DFT results

* gas-phase EI fragmentation Ir(O2CH)2 + e⁻ → [O2CH]⁺ (rearrangement ion) + Ir(O2CH) + 2e⁻: ωB97M-V//ωB97X-D3(BJ) (remark: not checked against measurements; a ground state's spin is unsure) thermochemical threshold Eth(0 K) 12.49 eV
* the gas-phase dissociative electron attachment e⁻ + HNC → NH⁻ + C, parent molecule: hydrogen isocyanide: PBE0-D3(BJ)//ωB97X-D3(BJ) (remark: not checked against measurements) thermochemical threshold Eth(0 K) 8.74 eV